Q: What does DFT (PBE) give for CoMo₃N₄ [No. 164]?
A: The crystal density is 8.55 g/cm³, the energy relative to competing phases is 71 meV atom⁻¹, the cohesive energy is 5.90 eV atom⁻¹ and the density of states at the Fermi level is 0.53 per eV per atom.

Q: What does DFT (r2SCAN) give for Ta₂Co₅Ir [No. 123]?
A: The crystal density is 14.12 g/cm³, the energy relative to competing phases is 26 meV atom⁻¹, the cohesive energy is 6.02 eV atom⁻¹ and the density of states at the Fermi level is 0.48 per eV per atom.

Q: What does DFT (PBE) give for laurionite-type Pb(OH)I?
A: The crystal density is 6.38 g/cm³, the energy relative to competing phases is -3 meV atom⁻¹ and the cohesive energy is 3.36 eV atom⁻¹.
As measured, Pb(OH)I (Pnma) has a density of 6.827 g/cm³ (iodolaurionite, single crystal, 288 K, specific gravity).

Task: estimate the DFT (r2SCAN) result for LaNiC₂ [No. 109].
Answer: crystal density 6.45 g/cm³, energy relative to competing phases 119 meV atom⁻¹, cohesive energy 6.18 eV atom⁻¹ and density of states at the Fermi level 0.54 per eV per atom

Q: What does DFT (r2SCAN) give for Cu2SiS3 [Cmc21]?
A: The crystal density is 3.99 g/cm³, the energy relative to competing phases is 8 meV atom⁻¹ and the cohesive energy is 4.10 eV atom⁻¹.
In the lab, it shows a density of 3.81 g/cm³ (high-temperature form).

Q: What does DFT (r2SCAN) give for K₂PtP₂ [No. 63]?
A: The crystal density is 4.53 g/cm³, the energy relative to competing phases is 231 meV atom⁻¹, the cohesive energy is 3.26 eV atom⁻¹ and the density of states at the Fermi level is 0.59 per eV per atom.

Task: estimate the DFT (r2SCAN) result for Na₃Nb₃O₆(BO₃)₂ [No. 8].
Answer: crystal density 3.91 g/cm³, energy relative to competing phases 22 meV atom⁻¹ and cohesive energy 6.14 eV atom⁻¹

Q: What does DFT (r2SCAN) give for Sr(O₂)₂ [No. 140]?
A: The crystal density is 3.27 g/cm³, the energy relative to competing phases is 88 meV atom⁻¹ and the cohesive energy is 3.81 eV atom⁻¹.

Q: What does DFT (r2SCAN) give for La₉Rh₂Si₂P₇ [No. 139]?
A: The crystal density is 5.49 g/cm³, the energy relative to competing phases is 8 meV atom⁻¹, the cohesive energy is 5.55 eV atom⁻¹ and the density of states at the Fermi level is 0.20 per eV per atom.

Q: What does DFT (r2SCAN) give for TlCrS₂ [No. 166]?
A: The crystal density is 6.41 g/cm³, the energy relative to competing phases is 17 meV atom⁻¹, the cohesive energy is 3.70 eV atom⁻¹ and the density of states at the Fermi level is 0.02 per eV per atom.

Q: What does DFT (r2SCAN) give for CaBe2Si2O7 [Pmn21]?
A: The crystal density is 2.99 g/cm³, the energy relative to competing phases is 49 meV atom⁻¹ and the cohesive energy is 6.32 eV atom⁻¹.

Task: estimate the DFT (PBE) result for ZnV2O6 [I4/mmm].
Answer: crystal density 1.75 g/cm³, energy relative to competing phases -29 meV atom⁻¹ and cohesive energy 5.58 eV atom⁻¹
Experiment gives ZnV2O6 (C2) a density of 4.38 g/cm³ (single crystal, X-ray density).

Task: estimate the DFT (r2SCAN) result for BaCuCrS₃ [No. 63].
Answer: crystal density 4.82 g/cm³, energy relative to competing phases 17 meV atom⁻¹ and cohesive energy 4.36 eV atom⁻¹

Task: estimate the DFT (r2SCAN) result for SnO₂ [No. 44].
Answer: crystal density 6.96 g/cm³, energy relative to competing phases 139 meV atom⁻¹ and cohesive energy 4.71 eV atom⁻¹
Experiment gives SnO2 (P42/mnm) a density of 7 g/cm³ (288 to 298 K). Experiment gives SnO2 (tetragonal, P42/mnm) a cohesive energy of 1370 kJ/mol (atomization energy at 0 K).

Q: What does r2SCAN+rVV10 give for Ta₂BSe₂ [No. 194]?
A: The crystal density is 9.51 g/cm³, the energy relative to competing phases is 299 meV atom⁻¹, the cohesive energy is 6.30 eV atom⁻¹ and the density of states at the Fermi level is 0.37 per eV per atom.

Q: What does r2SCAN+U+rVV10 give for YMn3O6 [C2/m]?
A: The crystal density is 4.65 g/cm³.